Cd3PbSe3Te in Pmm2, #25, I replacing Te, substituted fraction x = 1/4 / DFT (PBEsol) / substitution energy: 0.60 eV
ordered MoS0.5Se0.75Te0.75 in P1, #1, Bi replacing Te (site 2 of 3), substituted fraction x = 1/6 / rVV10 (remark: doubtful: it relaxed to a cell whose proportions differ from the given one's by over 8%) / substitution energy: 1.19 eV
Nb2WAlC2 in P3m1, Cr substituting for W (3-fold site), 1 in 8 / r²SCAN+rVV10 (remark: doubtful: the cells may differ in a second way, such as a distortion that only some of them made, so their differences needn't come from the stated change) / substitution energy: 0.09 eV
CuLa2S5Sb in Ima2, #46, Hg replacing Sb, substituted fraction x = 1/4 / hybrid DFT (HSE06) / substitution energy: 2.35 eV
In2MgRu in Cmcm, #63, Os replacing Ru, substituted fraction x = 1/6 / hybrid DFT (HSE06) / substitution energy: 0.92 eV
NbRu4Y3 in P4/mmm, #123, Co replacing Ru (8-fold site), substituted fraction x = 1/16 / PET-OMat-S (machine-learned potential) / substitution energy: 0.27 eV
BRh6Ti2 in Fm-3m, #225, Zr replacing Ti, substituted fraction x = 1/8 / r²SCAN+SOC / substitution energy: -0.59 eV
Pt3Al in P4/mbm, Lu substituting for Pt (site 2 of 3), 1 in 24 / N12 / substitution energy: -1.54 eV
Ca3GaN in Pm-3m, #221, O replacing N, substituted fraction x = 1/7 / DFT (PBEsol) / substitution energy: -4.00 eV
BiMg2O6P in Cmcm, #63, Se replacing O (4-fold site), substituted fraction x = 1/24 / DFT (r2SCAN) / substitution energy: 4.74 eV
sillimanite (Al2O5Si), Cu replacing Al (6-fold site), substituted fraction x = 1/8 / hybrid DFT (HSE06) / substitution energy: 7.65 eV
AuIrRhZn3Zr3 in P3, #143, Ag replacing Ir, substituted fraction x = 1/6 / hybrid DFT (HSE06) (remark: doubtful: it includes the strain energy of another functional's geometry) / substitution energy: 1.92 eV
HgZn2Te3 in Pm, Sb substituting for Zn (site 4 of 4), 1 in 8 / r²SCAN+rVV10 (remark: doubtful) / substitution energy: 2.73 eV
InNi9Sb2 in P4/mmm, #123, Sn replacing In, substituted fraction x = 1/4 / DFT (r2SCAN) / substitution energy: -0.20 eV
delta-Al3Pd2 in P-3m1, #164, As replacing Al (11-fold site), substituted fraction x = 1/27 / DFT (r2SCAN) / substitution energy: 1.29 eV
germanium disulfide (GeS2) in Fdd2, #43, C replacing Ge (site 2 of 2), substituted fraction x = 1/12 / DFT (PBEsol) / substitution energy: 2.68 eV